Computed values

Calculations on rhombohedral OsLa6O12 (space group R-3, No. 148) (gap: own, wavelength: 248, period: 100, width: 30, height: 150) with r2SCAN, with independent particles yield a real part of the film's complex refractive index at 248 nm of 2.40 and a k (film, λ = 248 nm) of 0.18.

With r2SCAN+U, with independent particles, we obtain for Ba4Y2Fe2O11 (space group Pmc21) (gap: own, wavelength: 248, period: 100, width: 30, height: 150) a real part of the film's complex refractive index at 248 nm of 1.93 and a k (film, λ = 248 nm) of 0.49.

With PBEsol, with independent particles, we obtain for orthorhombic Ga9Mg2La3 (space group Immm, No. 71) (gap: HSE06, wavelength: 248, period: 100, width: 30, height: 150) a real part of the film's complex refractive index at 248 nm of 1.16 and a k (film, λ = 248 nm) of 2.76.

With r2SCAN+rVV10, with independent particles, we obtain for orthorhombic Bi3Sr3Li2 (space group Cmcm, No. 63) (gap: HSE06, wavelength: 248, period: 100, width: 30, height: 150) a real part of the film's complex refractive index at 248 nm of 1.40 and a k (film, λ = 248 nm) of 2.21.

Calculations on MAX-phase GaTi2N (gap: HSE06, wavelength: 248, period: 100, width: 30, height: 150) with PBEsol, with independent particles yield a real part of the film's complex refractive index at 248 nm of 2.54 and a k (film, λ = 248 nm) of 2.64.

Calculations on cubic GeTe (space group Fm-3m) (gap: own, wavelength: 248, period: 100, width: 30, height: 150) with r2SCAN+rVV10, with independent particles yield a real part of the film's complex refractive index at 248 nm of 0.33 and a k (film, λ = 248 nm) of 1.97.

Calculations on tetragonal IrCuBa2O6 (space group I4/m, No. 87) (gap: own, wavelength: 248, period: 100, width: 30, height: 150) with r2SCAN, with independent particles yield a real part of the film's complex refractive index at 248 nm of 2.04 and a k (film, λ = 248 nm) of 1.01.

With PBEsol, with independent particles, we obtain for trigonal Cu2PtSc3 (space group P-3m1, No. 164) (gap: HSE06, wavelength: 248, period: 100, width: 30, height: 150) a real part of the film's complex refractive index at 248 nm of 2.45 and a k (film, λ = 248 nm) of 2.32.

With PBEsol, with independent particles, we obtain for Li2BaPb3 (space group P6/mmm) (gap: HSE06, wavelength: 248, period: 100, width: 30, height: 150) a real part of the film's complex refractive index at 248 nm of 0.97 and a k (film, λ = 248 nm) of 2.32.

With r2SCAN, with independent particles, we obtain for cubic AlMoFe2 (space group Fm-3m, No. 225) (gap: HSE06, wavelength: 248, period: 100, width: 30, height: 300) a real part of the film's complex refractive index at 248 nm of 1.57 and a k (film, λ = 248 nm) of 2.53.